ωB97M-V/SMD//B3LYP-D4 with no outer waters gives the aqueous conversion of [TiO(C2H5NO2)(H2O)4]²⁺ (distorted octahedral, singlet, ligand bound by 1 carboxyl O, protonated at amine N) to [Ti(C2H5NO2)(OH)2(H2O)3]²⁺ (octahedral, singlet, ligand bound by 1 carboxyl O, protonated at amine N) (balanced by liquid water; ligand, in any protonation state: glycinate) (remark: not checked against measurements) a standard Gibbs energy change at 25 °C of -5.2 kJ mol⁻¹.
PBE0-D3(BJ)/SMD//B3LYP-D4 with no outer waters predicts that the aqueous conversion of [Hf(OH)(H2O)7]³⁺ (dodecahedral, singlet) to [Hf(OH)(H2O)6]³⁺ (pentagonal bipyramidal, singlet) (reaction balanced with liquid water) (remark: not checked against measurements) has a standard Gibbs energy change at 25 °C of 0.0 kJ mol⁻¹.